Task: estimate the r2SCAN meta-GGA result for Fe5Al6 [Immm].
Answer: shear modulus 79.4 GPa, Young's modulus 198 GPa, Poisson ratio 0.24, density 5.02 g/cm³, hydrostatic bulk modulus 128 GPa and universal anisotropy index 0.32

Q: What does r2SCAN+rVV10 give for PdPtTe3 [R-3m]?
A: The calculated band gap with spin-orbit coupling is 0.00 eV.